First-principles data

| Crystal | Symmetry | Functional | Electronic density of states at the Fermi level N(E_F) [per eV per atom] |
|---|---|---|---|
| VRhPtZn | P4mm | r2SCAN meta-GGA | 0.39 |
| PtIrTi₂ | P4/mmm | r2SCAN meta-GGA | 0.67 |
| Pt2AuB2 | I4/mmm | r2SCAN meta-GGA | 0.22 |
| Ir₁₂RhCo₃ | P4/mmm | r2SCAN meta-GGA | 0.85 |
| Rh₅Ge₂As | Pbam | r2SCAN meta-GGA | 0.40 |
| Ba₄As₃ | I-43d | r²SCAN+rVV10 | 1.16 |
| C₈H₄CuN₄NiS₄ | P4₂/mmc | r²SCAN+rVV10 | 0.097 |
| ZnRuP | Pnma | r2SCAN meta-GGA | 0.31 |
| IrRhSrSi₂ | I-4m2 | r2SCAN meta-GGA | 0.24 |
| InCu₄Zr | F-43m | r2SCAN meta-GGA | 0.53 |
| InCo₃Ti₂ | P-3m1 | r2SCAN meta-GGA | 0.35 |
| PdCa₃ | Pnma | r2SCAN meta-GGA | 0.59 |
| W₃Ti | Immm | r2SCAN meta-GGA | 0.74 |
| ZrTaNb3 | Cmcm | r2SCAN meta-GGA | 1.55 |
| AlCa₄N | Cmcm | r²SCAN+rVV10 | 0.36 |
| Ca2Pd3CuAs4 | P-4m2 | r2SCAN meta-GGA | 0.31 |